With r²SCAN, we obtain for the I_{At} defect (2-fold site) in a sheet of At3 La1 (substitution level 1/24) an a-axis lattice constant of 4.510 angstrom, a lattice constant b of 10.48 angstrom, a height difference Δz between the highest and lowest atoms of 5.062 angstrom, a ⟨d⟩ from the doped site to its 2 NNs of 3.201 angstrom and a relative change in area per atom of -0.089 %.
With r²SCAN, we obtain for the O_{N} defect (site 2 of 8) in rhombohedral In4 N8 Sc3 Y1 in R3m, #160 (with 12.5% oxygen) an a-axis lattice constant of 3.290 angstrom, a unit-cell edge length c of 64.31 angstrom, a ⟨d⟩ from the doped site to its 6 NNs of 2.400 angstrom and an atomic volume change ΔΩ/Ω0 of 1.298 %.
With r²SCAN, we obtain for the Ga_{Si} defect in orthorhombic Pt1 Si2 in Pnnm, #58 (substitution level 1/16) an a-axis lattice constant of 5.674 angstrom, a lattice constant b of 6.039 angstrom, a unit-cell edge length c of 2.813 angstrom, a ⟨d⟩ from the doped site to its 6 NNs of 2.612 angstrom and an atomic volume change ΔΩ/Ω0 of 0.549 %.
With PBEsol, we obtain for NbMn4P2 in P42/mnm an a-axis lattice constant of 6.690 angstrom, a unit-cell edge length c of 3.604 angstrom, a crystallographic density Dx of 7.714 g/cm3, an average distance from each atom to its closest neighbor of 2.259 angstrom and a shortest interatomic contact of 2.188 angstrom.
With PBEsol, we obtain for the Eu_{K} defect in tetragonal KNbO3 (with 25% europium) an a-axis lattice constant of 3.991 angstrom, a unit-cell edge length c of 3.991 angstrom, a ⟨d⟩ from the doped site to its 12 NNs of 2.769 angstrom and an atomic volume change ΔΩ/Ω0 of -0.822 %.
With r²SCAN+D3(BJ), we obtain for the Hg_{Al} defect (next to 1 In and 3 Se) in trigonal Al1 Ga2 In1 Se4 in P3m1, #156 (substitution level 1/6) an a-axis lattice constant of 3.837 angstrom, a unit-cell edge length c of 32.36 angstrom, a ⟨d⟩ from the doped site to its 4 NNs of 2.711 angstrom and an atomic volume change ΔΩ/Ω0 of -0.129 %.
Calculations on the Ru_{Si} defect in ilmenite-type ZnSiO3 (substitution level 1/8) with r²SCAN yield an a-axis lattice constant of 4.807 angstrom, a unit-cell edge length c of 13.77 angstrom, a ⟨d⟩ from the doped site to its 6 NNs of 1.977 angstrom and an atomic volume change ΔΩ/Ω0 of 2.495 %.
Calculations on orthorhombic Cu2 Pb1 Se4 Zn1 in Fmm2, #42 with PBEsol yield an a-axis lattice constant of 8.130 angstrom, a lattice constant b of 8.125 angstrom, a unit-cell edge length c of 11.35 angstrom, a crystallographic density Dx of 6.342 g/cm3, an average distance from each atom to its closest neighbor of 2.437 angstrom and a mean bond length at the Zn site for 4-fold coordination of 2.447 angstrom.
Calculations on In substituting for Ge in Sc2GeSe4 in I41/amd (1 in 4) with r²SCAN yield an a-axis lattice constant of 8.004 angstrom, a unit-cell edge length c of 11.32 angstrom, a ⟨d⟩ from the doped site to its 4 NNs of 2.671 angstrom and an atomic volume change ΔΩ/Ω0 of 0.360 %.
With HSE06, we obtain for trigonal Bi1 Cl6 Co1 Tl1 in P312, #149 an a-axis lattice constant of 6.785 angstrom and a unit-cell edge length c of 7.137 angstrom.
Calculations on orthorhombic La1 Pd1 Sn2 in Cmcm, #63 with r²SCAN yield an a-axis lattice constant of 4.563 angstrom, a lattice constant b of 19.21 angstrom, a unit-cell edge length c of 4.633 angstrom, a crystallographic density Dx of 7.895 g/cm3, an average distance from each atom to its closest neighbor of 2.843 angstrom and a shortest interatomic contact of 2.595 angstrom.
With r²SCAN, we obtain for Nb substituting for Cu in chalcopyrite CuGaS2 in I-42d (1 in 10) an a-axis lattice constant of 5.347 angstrom, a unit-cell edge length c of 10.59 angstrom, a ⟨d⟩ from the doped site to its 4 NNs of 2.376 angstrom and an atomic volume change ΔΩ/Ω0 of 1.835 %.